Simulation summary

crystal, case, method, remark, result
a free-standing (111) film of 5 cation layers cut from monoclinic (P21/c) ZrO2, with 1 × (3 O replaced by 2 N) on each face per 49 Å² cell, one-shot HSE06 on r2SCAN+rVV10 orbitals and geometries, not checked against measurements, "surface energy (mean of both faces, relative to the crystal and free NH3 and H2O at 0 K) 2.76 J/m^2; relative energy (references: monoclinic P21/c bulk, free NH3 and free H2O, 0 K) 851.6 meV per cation; reaction energy per 3 O replaced by 2 N in the bare film, consuming NH3 and releasing H2O (negative if favorable) 4.685 eV; change in ionization potential relative to the bare film (from the bulk VBM, averaged over both surfaces) -0.61 eV"
"Si(100)-(2×1), with one H on each dimer atom", "C atom (in C5H13O2Si; bonded to 3 H and O; one of 2 alike) of the adsorbed product of the step Si-H* + Si(nPr)(OMe)3 → Si-Si(nPr)(OMe)2* + MeOH, coverage 0.85 per nm²", PBEsol ΔSCF on r2SCAN+rVV10 geometries, "its lab check passed, but had no case like this; the product may have lower forms", "EB(C 1s) (adsorbate-free surface E_vac = 0, calibrated to one experimental line) 290.79 eV"